Computed values

formula, system, theory, remark, result
N2 adsorbed on bare anatase TiO2(101), "coverage 0.86 per nm², intact", r2SCAN+rVV10, -, shortest bond length between an N atom of the adsorbate and an Ti atom of the surface 2.51 Å; largest adsorption-induced change in N-N bond length -0.001 Å
α-quartz SiO₂(0001) with 9.7 geminal OH groups per nm², "etch step (*O)2Si(OH)2 + SF4(g) → (*O)2SiF(OH) + SF3(OH)(g) (SF4 replacing OH), 1.44 nm² supercell", r2SCAN+rVV10, not checked against measurements, "binding energy of the reactant on the surface before reaction (negative if bound) -0.33 eV; ΔE_rxn (separated reactants → separated products) -0.29 eV; energy of reaction at the most favorable site found, from isolated reactants to desorbed products -0.39 eV; final-state energy before desorption, relative to the separated reactants -0.26 eV; desorption energy of the gaseous reaction product -0.03 eV"
gas-phase reaction TiCp2I2 → TiCp2I + I, -, ωB97M(2)//PBE0-D3(BJ), -, bond dissociation enthalpy at 298 K 202.8 kJ mol⁻¹
gas-phase reaction Al(N(CH3)2)2(CH3O) → AlH(N(CH3)2)2 + HCHO, -, CCSD(T)//PBE0-D3(BJ), the same calculation in ωB97M-V missed its lab check on main-group barriers, enthalpy barrier at 298 K for one step 211.6 kJ mol⁻¹